Simulation summary

TASK on r²SCAN geometries predicts that Zn-site-doped ZnO (P63mc, [Zr]/([Zr]+[Zn]) = 2.78%, N_Zr = 1.2×10²¹ cm⁻³) (periodic array of neutral dopants, at the undoped r2SCAN lattice, no spin-orbit coupling) (remark: the same calculation in HSE06 missed its lab check) has an increase in the optical gap ΔE_g,opt (undoped host, rigid bands, equal electron density) of 1.836 eV, an optical effective mass for the same electron doping modeled by a rigid Fermi-level shift in the undoped host of 0.543 m₀ and a bare plasma energy for the same number of electrons in the rigid bands of the undoped host of 2.44 eV. r²SCAN gives F-43m InP containing 6.1×10²⁰ cm⁻³ of C_P defects (3.12% of P sites) (periodic array of neutral dopants, at the undoped r2SCAN+rVV10 lattice, no spin-orbit coupling) (remark: the same calculation in HSE06 missed its lab check) a Moss–Burstein shift from rigid-band doping of the pure host to the same hole concentration of 0.324 eV, a rigid-band m*_opt of the dopant-free host at matched hole concentration of 0.512 m₀ and a rigid-band unscreened plasma energy of the pristine host at equal hole density of 1.28 eV. HSE06 on r²SCAN geometries gives Zr-doped β-Ga2O3 (C2/m, 8.33% of Ga sites substituted, 3.2×10²¹ cm⁻³) (periodic array of neutral dopants, site beside 6 O, at the undoped r2SCAN lattice, no spin-orbit coupling) (remark: this method missed its lab check) an increase in the optical gap ΔE_g,opt (undoped host, rigid bands, equal electron density) of 1.958 eV, an optical effective mass for the same electron doping modeled by a rigid Fermi-level shift in the undoped host of 0.564 m₀ and a bare plasma energy for the same number of electrons in the rigid bands of the undoped host of 2.78 eV. TASK on r²SCAN geometries gives F-43m InP containing 3.1×10²⁰ cm⁻³ of Mg_In defects (1.56% of In sites) (periodic array of neutral dopants, at the undoped r2SCAN+rVV10 lattice, no spin-orbit coupling) (remark: the same calculation in HSE06 missed its lab check) an energy upshift ΔE of the fundamental absorption edge of 0.226 eV, an optical effective mass of holes m*_opt of 0.501 m₀ and a bare free-carrier plasmon energy of 0.919 eV. LAK on r²SCAN geometries gives F-43m GaAs containing 3.4×10²⁰ cm⁻³ of Ge_Ga defects (1.56% of Ga sites) (periodic array of neutral dopants, at the undoped r2SCAN lattice, no spin-orbit coupling) (remark: the same calculation in HSE06 missed its lab check) an increase in the optical gap ΔE_g,opt (undoped host, rigid bands, equal electron density) of 0.524 eV, an optical effective mass for the same electron doping modeled by a rigid Fermi-level shift in the undoped host of 0.191 m₀ and a bare plasma energy for the same number of electrons in the rigid bands of the undoped host of 1.58 eV. LAK on r²SCAN geometries gives Zn-site-doped ZnO (P63mc, [Lu]/([Lu]+[Zn]) = 2.78%, N_Lu = 1.2×10²¹ cm⁻³) (periodic array of neutral dopants, at the undoped r2SCAN lattice, no spin-orbit coupling) (remark: the same calculation in HSE06 missed its lab check) an increase in the optical gap ΔE_g,opt (undoped host, rigid bands, equal electron density) of 1.319 eV, an optical effective mass for the same electron doping modeled by a rigid Fermi-level shift in the undoped host of 0.469 m₀ and a bare plasma energy for the same number of electrons in the rigid bands of the undoped host of 1.86 eV. TASK on r²SCAN geometries gives F-43m InAs containing 2.8×10²⁰ cm⁻³ of Si_In defects (1.56% of In sites) (periodic array of neutral dopants, at the undoped r2SCAN+rVV10 lattice, no spin-orbit coupling) (remark: the same calculation in HSE06 missed its lab check) an increase in the optical gap ΔE_g,opt (undoped host, rigid bands, equal electron density) of 1.230 eV, an optical effective mass for the same electron doping modeled by a rigid Fermi-level shift in the undoped host of 0.255 m₀ and a bare plasma energy for the same number of electrons in the rigid bands of the undoped host of 1.23 eV. HSE06 on r²SCAN geometries gives Ge (Fd-3m) with Al on 3.12% of the Ge sites (1.4×10²¹ cm⁻³) (periodic array of neutral dopants, at the undoped r2SCAN lattice, no spin-orbit coupling, conduction band edge taken at L) (remark: this method missed its lab check) a Moss–Burstein shift from rigid-band doping of the pure host to the same hole concentration of 0.883 eV, a rigid-band m*_opt of the dopant-free host at matched hole concentration of 0.318 m₀ and a rigid-band unscreened plasma energy of the pristine host at equal hole density of 2.44 eV. r²SCAN gives F-43m InAs containing 6.6×10²⁰ cm⁻³ of Mg_In defects (3.7% of In sites) (periodic array of neutral dopants, at the undoped r2SCAN+rVV10 lattice, no spin-orbit coupling) (remark: the same calculation in HSE06 missed its lab check) an energy upshift ΔE of the fundamental absorption edge of 0.496 eV, an optical effective mass of holes m*_opt of 0.498 m₀ and a bare free-carrier plasmon energy of 1.35 eV. TASK on r²SCAN geometries predicts that InGaZnO4 (R3m) with La on 25% of the Zn sites (3.1×10²¹ cm⁻³) (crystal with Ga and Zn in separate layers, periodic array of neutral dopants, at the undoped r2SCAN lattice, no spin-orbit coupling) (remark: the same calculation in HSE06 missed its lab check) has an increase in the optical gap ΔE_g,opt (undoped host, rigid bands, equal electron density) of 1.906 eV, an optical effective mass for the same electron doping modeled by a rigid Fermi-level shift in the undoped host of 0.655 m₀ and a bare plasma energy for the same number of electrons in the rigid bands of the undoped host of 2.54 eV. r²SCAN predicts that β-Ga2O3 (C2/m) with Ta on 1.67% of the Ga sites (6.3×10²⁰ cm⁻³) (periodic array of neutral dopants, site beside 6 O, at the undoped r2SCAN lattice, no spin-orbit coupling) (remark: the same calculation in HSE06 missed its lab check) has an increase in the optical gap ΔE_g,opt (undoped host, rigid bands, equal electron density) of 0.845 eV, an optical effective mass for the same electron doping modeled by a rigid Fermi-level shift in the undoped host of 0.390 m₀ and a bare plasma energy for the same number of electrons in the rigid bands of the undoped host of 1.50 eV. TASK on r²SCAN geometries predicts that O-site-doped InGaZnO4 (R3m, F/(F + O) = 1.56 at.%, N_F = 7.7×10²⁰ cm⁻³) (crystal with Ga and Zn in separate layers, periodic array of neutral dopants, site beside 1 Ga and 3 Zn, at the undoped r2SCAN lattice, site symmetry 3m, no spin-orbit coupling) (remark: the same calculation in HSE06 missed its lab check; another form is close in energy, and other methods may prefer it) has an increase in the optical gap ΔE_g,opt (undoped host, rigid bands, equal electron density) of 0.922 eV, an optical effective mass for the same electron doping modeled by a rigid Fermi-level shift in the undoped host of 0.402 m₀ and a bare plasma energy for the same number of electrons in the rigid bands of the undoped host of 1.62 eV.